Computed values

[r²SCAN] RbNaTa2O6 [R3m]: energy of formation = -2.84 eV/atom